Calculated properties

KInF4 in I-4m2, tetragonal by DFT-PBEsol => atomic volume 16.6 Å3/atom
Ba4HfZrTi2O12 in Amm2, orthorhombic by DFT-HSE06 => theoretical bandgap 3.90 eV
elpasolite-type Rb2NaAlF6 by DFT-HSE06 => theoretical bandgap 9.34 eV
ZrS2 in Pca2_1, orthorhombic, +0.75% strain applied along the [100] axis by DFT-PBEsol => lowest zone-centre optic mode frequency (negative when imaginary) 85.34 cm^-1
Mo3ReS7Te in Cm, +1.5% biaxial strain in the (100) plane by PBE+D3(BJ) => unit-cell edge length a 25.27 Å, b lattice parameter 3.202 Å, cell parameter along the c axis 5.577 Å, D_calc 6.230 g/cc, mean nearest-neighbor separation 2.426 Å, shortest Mo nearest-neighbour distance 2.405 Å
NaLaTi2O6 in P4/mmm, tetragonal, +1% (110) biaxial strain by DFT-r2SCAN => strain energy per atom 2.471 meV atom⁻¹, avg. in-plane stress (+ = tension) 3.616 GPa
ZnFeO2 in P4/mmm, tetragonal, in the unit cell of CdFeO2 by DFT-r2SCAN => density of states within about 0.2 eV of the Fermi energy 0.373 states/eV per atom, average Fermi velocity 3.872 10⁵ m/s, spin polarization P close to the Fermi level -54.68 %, largest atomic spin magnetic moment 3.473 μ_B
WP in P-6m2, hexagonal, -2% strain applied along the [11-20] axis by SevenNet-l3i5 (machine-learned potential) => strain energy per atom 2.717 meV atom⁻¹, uniaxial tensile stress (negative in compression) -2.986 GPa
TaVO5 in P21/m, +2.4% biaxial strain in the (001) plane, other dimensions held by DFT-PBE => theoretical E_g^dir 1.737 eV
YLu2F9 in P-3m1, trigonal, +1% strain applied along the [11-20] axis by DFT-PBEsol => strain energy per atom 0.327 meV atom⁻¹, uniaxial tensile stress (negative in compression) 1.288 GPa
CoNi5Al6 in P2/m, monoclinic, ε_biax = -2.4% in the (001) plane, all other strains zero by DFT-PBE => net spin moment 0.02 μB per atom
ordered HgSe0.5Te0.5 in R3m, rhombohedral by PET-MAD-S 1.6+D3(BJ) (machine-learned potential) => lowest zone-centre optic mode frequency (negative when imaginary) 19.27 cm^-1